Simulation summary

DFT-r2SCAN run on AlIr (Pm-3m, cubic), unsupported nanowire of diameter 1.53 nm with its axis along [110], made, 58 atoms per repeat, as Al29Ir29 (remark: magnetic here, unlike the bulk, perhaps spuriously; functionals differ widely on its moments; its moments gain little, and may vanish with more k-points) finished: max. site magnetic moment = 0.40 Bohr magnetons, lowest signed atom-resolved magnetic moment (positive along the largest moment) = -0.01 Bohr magnetons, Σμ_i over all atoms in the 58-atom cell = 1.70 Bohr magnetons
r2SCAN-D4//ωB97X-D3(BJ) run on gas-phase dissociative ionization e⁻ + MoCl(PMe3)2 → MoCl(PMe3) + PMe3⁺ + 2 e⁻ (remark: not checked against measurements) finished: thermodynamic energy threshold E_thr at 0 K = 8.44 eV
rev-vdW-DF2 run on H2S adsorbed on bare RuAl(110), coverage 1.00 per nm², intact (remark: the same calculation in r2SCAN+rVV10 missed its lab check; at best metastable, as a reacted form is lower in r2SCAN+rVV10) finished: E_slab+ads − E_slab − E_ads,free = -1.14 eV
rev-vdW-DF2//r2SCAN+rVV10 run on bare C54-TiSi2(001), reaction HfCl4 → HfCl3* + Cl* at a full inhibitor layer of aniline (bound by aniline → C6H6N* + H*; 4.5 per nm²), less one molecule per cell,, 1.57 nm² cell (remark: not checked against measurements; the inhibitors move aside, over an unknown barrier; the slab has a lower form) finished: ΔE_rxn (separated reactants → adsorbed products) = -0.44 eV
transition-state theory on optB88-vdW//r2SCAN+rVV10 run on bare Mo(110), reaction Mo(cht)(CO)3 → Mo(cht)(CO)2* + CO* (Mo(cht)(CO)3 = tricarbonyl(cycloheptatriene)molybdenum) at a full inhibitor layer of pyridine (bound by pyridine → C5H4N* + ½ H2; 4.6 per nm²), less one molecule per cell,, 1.54 nm² cell, gas at 10 Pa (remark: not checked against measurements; a spectator ligand has slipped on or left its metal; from a constrained structure, not a true saddle; the inhibitors move aside, over an unknown barrier; the top may be a constrained point on the way into the layer; with estimated vibrations) finished: log10(net TOF / s⁻¹) at 150 °C, without competing reactions = -11.9, log10(net TOF / s⁻¹) at 250 °C, without competing reactions = -10.3, log10(net TOF / s⁻¹) at 350 °C, without competing reactions = -9.2
DD-r2SCAN run on hexagonal La2O3, La-site Ni, in its lowest form at each charge (remark: not checked against measurements) finished: relaxation volume of the defect with charge -2, electron chemical potential at the VBM = 2.9 Å^3, Ω_rel for q = -2 with EF at the conduction-band minimum = 1.9 Å^3
transition-state theory on r2SCAN+rVV10 run on otherwise H-covered Si(001)-2×1, reaction BH2* + H* → BH* + H2(g) (elimination from an adsorbed fragment; the group's H leaves with the other site's H) at neighbouring atoms of two dimers in one row (Ge-BH2 and Ge-H), 2.36 nm² cell (remark: not checked against measurements; a lower path may exist; other bonds change too; the surface rearranged as it relaxed) finished: decadic logarithm of the kinetic constant for passing over the barrier, k in s⁻¹, at 400 °C = -6.9, decadic logarithm of the kinetic constant for passing over the barrier, k in s⁻¹, at 600 °C = -2.0, decadic logarithm of the kinetic constant for passing over the barrier, k in s⁻¹, at 800 °C = 1.1, decadic logarithm of the kinetic constant for passing over the barrier, k in s⁻¹, at 1000 °C = 3.3
r2SCAN + a Boltzmann size-effect model run on GaRhLi2 (F-43m, cubic), (111) top surface, current along [10-1], single crystal with fully diffuse surfaces (remark: not checked against measurements; its bulk resistivity comes from a calculation that missed its lab check) finished: thin-film resistivity at 295 K and 5 nm thickness = 16.1 μΩ cm, thin-film resistivity at 295 K and 10 nm thickness = 12.2 μΩ cm, thin-film resistivity at 295 K and 20 nm thickness = 10.1 μΩ cm
rev-vdW-DF2//r2SCAN+rVV10 run on surface-fluorinated monoclinic ZrO2(-111) (F coverage: 18.0 atoms/nm²), reaction ZrBr* + 3 F* → Zr vacancy + ZrF3Br(g) at a top Zr atom (originally bonded to already come out onto the surface, 6.4 Å from its site, and has 6 F), in a rebuilt form of the surface, 1.33 nm² cell (remark: not checked against measurements; a state may be metastable; the surface has many rebuilt forms, and lower ones may exist; the surface is metastable, as it has a lower form) finished: ΔE_des of the etch product = 1.98 eV
scalar-relativistic MP2 run on an isolated pair of neutral Zn and Ru atoms, lowest electronic state found, spin-unrestricted (remark: unlike r2SCAN's) finished: number of unpaired electrons (nα − nβ) at r = 0.4 Å = 0.00, number of unpaired electrons (nα − nβ) at r = 2.2 Å = 2
PBEsol ΔSCF on r2SCAN+rVV10 geometries run on (0001) face of low quartz (α-SiO2), terminated by geminal silanols at 9.7 per nm², C atom (in C11H25HfN3; bonded to H, 2 C and Hf; one of 5 alike) of reacted HfCp(NMe2)3 (turned into C11H25HfN3 (with H2 from the slab, on O)), coverage 0.70 per nm² (remark: not checked against measurements; other products may be lower) finished: C 1s core-level shift (CLS) referenced to the C atom with H, 2 C and Hf neighbors in an isolated HfCp(NMe2)3 molecule = 0.98 eV
ωB97M-V//PBE0-D3(BJ) run on the gas-phase reaction Rh(C5Me5)(cod) → Rh(C5Me5) + cod, cod: 1,5-cyclooctadiene (remark: not checked against measurements) finished: bond dissociation enthalpy (BDE) at 298 K = 356.6 kJ/mol, reaction Gibbs free energy at 298 K and 1 bar = 292 kJ/mol, reaction Gibbs free energy at 500 K and 1 bar = 246 kJ/mol, reaction Gibbs free energy at 700 K and 1 bar = 202 kJ/mol
r2SCAN-D4//ωB97X-D3(BJ) run on gaseous Re(OH)2, name: dihydroxorhenium (remark: not checked against measurements) finished: vertical detachment energy of the anion = 1.35 eV
CCSD(T)//ωB97X-D3(BJ) run on ionizing collision of an electron with a free GeO molecule yielding Ge + O⁺ + 2e (remark: not checked against measurements; an atom's spin-orbit lowering may be too small) finished: thermodynamic energy threshold E_thr at 0 K = 20.30 eV
harmonic transition-state theory on RPBE//rev-vdW-DF2 run on SiHCl3(ad) → SiCl3(ad) + H(ad) on Co/Si-terminated CoSi(100) precovered with 7.7 × 10¹⁴ O atoms/cm², 1.17 nm² cell (remark: the layer has a lower arrangement that the search missed; the surface itself rearranges; counts from the reactant's rearranged layer; the barrier may be too low, as DFT didn't follow the whole path) finished: decadic logarithm of the reactive sticking coefficient at 300 °C in the absence of blocking by the layer = -11.8
G0W0 from r2SCAN + r2SCAN relaxation energies run on diamond-cubic Ge (Fd-3m), Ba on Ge's site (remark: an unsure finite-size correction; a charge may not be stable; not converged with the cell's size; spin-orbit coupling matters here, and is left out; not checked against measurements) finished: (2−/1−) CTL above the VBM = 0.60 eV
HSE06 on r2SCAN geometries run on a-In–Ga–Zn–O with cation ratio In:Ga:Zn = 3:1:2, In atom (neighbours O at 2.08, 2.08, 2.11 and 2.14 Å; H at 1.97 Å; nearest metal In at 3.00 Å; 1.97 Å from the defect) at interstitial H (charge 0; as H on metal; nearest metals Zn at 1.9 Å, In at 2.0 Å, Ga at 2.6 Å, In at 2.9 Å and Zn at 3.0 Å) (remark: a learned potential made the glass; the structure isn't a minimum in HSE06; this form is never the stable one in HSE06) finished: integrated s spin density within the atom's PAW sphere = -0.011 electrons, p spin population ρp inside the atom's PAW sphere = 0.004 electrons, d-projected spin population within the atomic PAW sphere = 0.027 electrons
B2GP-PLYP-D3(BJ)//ωB97X-D3(BJ) run on gaseous SnHI, name: hydridoiodotin (remark: not checked against measurements) finished: VIE = 8.74 eV, adiabatic ionization potential = 8.65 eV, EA_adiab = 1.54 eV
PBE0-D3(BJ)//ωB97X-D3(BJ) run on gaseous Mo(CO)2(N2), name: dicarbonyl(dinitrogen)molybdenum (remark: not checked against measurements) finished: VEA = 1.15 eV, EA_adiab = 1.21 eV, vertical detachment energy of the anion = 1.23 eV
RPBE//rev-vdW-DF2 run on reaction Sc(Me-amd)* → Sc* + Me-amd* on Sc/Si-terminated ScSi(010) (axes c < a < b), Me-amd: N,N'-dimethylacetamidinate (remark: this method puts whole depositions too far uphill; the program warned about an electronic state) finished: reaction energy for separately adsorbed reactants and products = 0.73 eV
r2SCAN+rVV10 run on a-Si3N4 with coverages of 4.3 nm⁻² for F and 4.3 nm⁻² for NH, etch step (*N)2SiF2 + FNO(g) → (*N)SiF3 + *N(NO) (FNO breaking the Si-N back bond; once the site has reacted with 1 HF), at the Si that starts bonded to F at 1.58, F at 1.58, N at 1.72 and N at 1.74 Å, whose 1.72 Å bond breaks, 1.16 nm² cell (remark: one patch of a glass that a learned potential made; one site of one small amorphous model; the surface is metastable, as it has a lower form) finished: ZPE correction to Ea (adsorbed state → TS) = 0.01 eV, ZPE correction to the transition-state energy relative to the separated reactants = 0.03 eV, vibrational zero-point correction to ΔE_ads of the unreacted molecule = 0.02 eV
RPBE at r2SCAN's lattice run on 4H-SiC, defect pair of H in an interstitial position and antisite Si on the C sublattice, 4H polytype, charge +1, Cs symmetry, local vibrational mode: the highest of 3, mainly a stretch of Si-H finished: harmonic frequency ω = 2080 1/cm
transition-state theory on rev-vdW-DF2//r2SCAN+rVV10 run on clean (110) facet of W, reaction Mo(PhEt)2 → C16H19Mo* + H* (by C-H scission; Mo(PhEt)2 = bis(ethylbenzene)molybdenum) at a full inhibitor layer of pyridine (bound by pyridine → C5H4N* + ½ H2; 4.7 per nm²), 1.48 nm² cell, gas at 10 Pa (remark: not checked against measurements; the inhibitors move aside, over an unknown barrier; with estimated vibrations) finished: Ea(from adsorbed state, 250 °C) in the Arrhenius rate law = 1.76 eV, common logarithm of the forward reaction rate coefficient (per second, from the adsorbed state) at 250 °C = -5.3, log10(k_−1/s⁻¹) for the reverse step at 250 °C = 8.2
DFT-r2SCAN run on amorphous InGaZnO4 cooled from the melt at 3 K/ps, Zn atom (bonded to 4 O; 3.54 Å from the defect) at interstitial H (charge +1; as a hydroxyl; nearest metals Ga at 2.3 Å, In at 2.5 Å, In at 2.8 Å, In at 3.1 Å and Zn at 3.2 Å) (remark: such values missed their lab check; a learned potential made the glass) finished: QCC C_Q for Zn-67 = -16.3 MHz, asymmetry parameter η of the electric field gradient tensor = 0.35